Simulation summary

| Compound | Space group | System | Functional | Remark | Result |
|---|---|---|---|---|---|
| rhombohedral Mg₃VRh₄ | R3̄m | (101̄0) facet, 6.2 Å film | DFT (PBEsol) | - | D(E) averaged from about 0.2 eV below to about 0.2 eV above EF 0.612 states/eV per atom |
| Rh2O3(II)-type aluminum oxide | - | substitutional gold impurity at the aluminum site (Au_Al), 1 in 16 | DFT (PBEsol) | - | ΔE_sub 9.80 eV |
| tetragonal Ba₃LaAg₄ | P4/mmm | - | r2SCAN meta-GGA | - | a 3.999 Å; lattice parameter c 16.17 Å |
| orthorhombic La₂TiIr₄Ge₃ | C222 | substitutional manganese impurity at the iridium site (Mn_Ir) (site 1 of 3), 1 in 12 | HSE06 hybrid DFT | doubtful: it includes the strain energy of another functional's geometry | ΔE_sub 1.43 eV |
| Ti6AlInO2 | Amm2 | - | PBEsol+DMFT | - | calculated electronic band gap 0.00 eV |
| BaMgIn₃ | - | (100) slab, about 7 Å thick, with Ga for the outermost In | DFT-LDA | - | D(E) averaged from about 0.2 eV below to about 0.2 eV above EF 0.598 states/eV per atom |
| tetragonal Nb₃MoAl₄ | I4mm | - | r2SCAN+SOC | - | heat of formation -0.20 eV per atom |
| Cd8S5SeTe2 | Pmm2 | - | r2SCAN meta-GGA | - | a 4.321 Å; b lattice parameter 8.641 Å; lattice parameter c 12.02 Å |
| orthorhombic ordered InP₀.₂As₀.₂Sb₀.₆ | Imm2 | - | PET-OMAD-S (machine-learned potential) | - | lowest optical phonon frequency at Γ (imaginary shown as negative) 34.40 cm^-1 |
| orthorhombic InAl₅P₆ | C222 | neutral phosphorus self-interstitial (Pᵢ), 24-atom cell, from the pure elements | r2SCAN meta-GGA | - | energy of formation 3.59 eV |
| tetragonal Sr₂Zn₃Ga₄Ge | P4̄m2 | neutral germanium antisite on the zinc site (Ge_Zn) (4-fold site), 30-atom cell | HISS | - | D(E) averaged from about 0.4 eV below to about 0.4 eV above EF 0.244 states/eV per atom |
| rhombohedral MoPd₄ | R3̄m | neutral molybdenum vacancy (V_Mo), 35-atom cell | r2SCAN meta-GGA | - | mean radial displacement of the defect's first coordination shell (positive outward) -0.029 Å; max. displacement of host atoms 0.102 Å |
| tetragonal Ti₄MnAu₃ | P4/mmm | - | HSE06 hybrid DFT | - | D(E) averaged from about 0.4 eV below to about 0.4 eV above EF 0.435 states/eV per atom |
| NbRh2Al3 | P4/mmm | - | r2SCAN meta-GGA | - | D(E) averaged from about 0.2 eV below to about 0.2 eV above EF 0.361 states/eV per atom |
| tetragonal YScSi | I4/mmm | (100) facet, 6.3 Å film | DFT (PBEsol) | - | D(E) averaged from about 0.2 eV below to about 0.2 eV above EF 1.446 states/eV per atom |
| tetragonal Ag₂AlBSe₄ | I4̄ | substitutional bromine impurity at the selenium site (Br_Se), 1 in 16 | HSE06 hybrid DFT | - | calculated widest band gap in the vicinity of the Fermi level 1.128 eV; calculated HOMO-LUMO gap 0.619 eV; total magnetic moment per cell 1 μB; maximum site-projected spin moment 0.261 μB |
| monoclinic ordered AlP₀.₅Sb₀.₅ | Cm | substitutional arsenic impurity at the antimony site (As_Sb) (site 1 of 3), 16.7% As | HSE12s | - | calculated widest band gap in the vicinity of the Fermi level 1.382 eV; calculated HOMO-LUMO gap 1.382 eV |
| tetragonal HfZr₃CN₃ | P4mm | (110) facet, 4.6 Å film | HSE06 hybrid DFT | - | calculated electronic band gap 0.00 eV |
| orthorhombic Ti₃Cu₄Al | Pmm2 | - | OFR2 | - | D(E) averaged from about 0.4 eV below to about 0.4 eV above EF 0.668 states/eV per atom |
| YSc2N3 | P4/nmm | (001) surface, 13.8 Å film | HSE06 hybrid DFT | - | calculated smallest valence-to-conduction band gap at the same k-point 1.058 eV |
| KLi₂Sb | - | (010) slab, about 14 Å thick (on the ordered crystal's own axes) | r2SCAN meta-GGA | - | calculated electronic band gap 1.41 eV |
| In2S3 | Fddd | (010) surface, 8.0 Å film | DFT (PBEsol) | - | ionisation energy 5.93 eV |
| Y2RhPd | Fm-3m | (110) surface, 9.7 Å film | r2SCAN meta-GGA | - | calculated electronic band gap 0.00 eV |
| rhombohedral Mn₂InTaO₆ | R3 | - | vdW-DF-C09 | - | maximum site-projected spin moment 4.450 μB |